Q: What does WC give for hexagonal MoP (space group No. 194) ((0001)-plane biaxial strain: -1%)?
A: The density of states within about 0.2 eV of the Fermi level is 0.427 states/eV per atom and the mean Fermi velocity is 5.932 10⁵ m/s.

Q: What does HSE06 give for BaRh3Pb2 (space group P6/mmm) (on the lattice of BaRh3Sn2)?
A: The density of states within about 0.2 eV of the Fermi level is 0.244 states/eV per atom.

Q: What does optB88-vdW give for Ca2Ir4ZnSi3 (space group P-4m2)?
A: The density of states within about 0.2 eV of the Fermi level is 0.321 states/eV per atom.

Q: What does PBEsol give for Sc4S3 (space group Cmmm) (+1.12% shear strain between [010] and [100])?
A: The density of states within about 0.2 eV of the Fermi level is 0.464 states/eV per atom, the energy relative to the unstrained cell is 0.283 meV/atom and the shear stress is 0.437 GPa.

Q: What does r2SCAN give for monoclinic Ag3Al2Co2 (space group No. 12) ((001)-plane biaxial strain: -1.6%)?
A: The density of states within about 0.2 eV of the Fermi level is 0.542 states/eV per atom, the energy relative to the unstrained cell is 2.629 meV/atom and the mean in-plane stress, positive in tension is -1.895 GPa.

Q: What does vdW-DF3-opt1 give for NbWMoSe6 (space group P3m1)?
A: The density of states within about 0.2 eV of the Fermi level is 0.325 states/eV per atom.

Q: What does HSE06 give for FeTi2Si2 (space group Immm)?
A: The density of states within about 0.2 eV of the Fermi level is 0.500 states/eV per atom.

Task: estimate the AM05 result for monoclinic Au4Cd3Zr2 (space group No. 12).
Answer: density of states within about 0.2 eV of the Fermi level 0.443 states/eV per atom

Q: What does AM05 give for Hf4Mo3 (space group R-3m)?
A: The density of states within about 0.2 eV of the Fermi level is 1.301 states/eV per atom.

Task: estimate the r2SCAN result for rhombohedral PdPt2Sb2 (space group No. 166) (+2% uniaxial strain parallel to [11-20]).
Answer: density of states within about 0.2 eV of the Fermi level 0.356 states/eV per atom, energy relative to the unstrained cell 1.484 meV/atom and uniaxial stress, positive in tension 1.201 GPa

Task: estimate the TASK result for W4Mo3 (space group I4/mmm) (+2% uniaxial strain along [110]) (remark: doubtful).
Answer: density of states within about 0.2 eV of the Fermi level 0.416 states/eV per atom

Q: What does PBEsol give for trigonal CNNb2Ti2 (space group No. 156)?
A: The density of states within about 0.2 eV of the Fermi level is 0.729 states/eV per atom.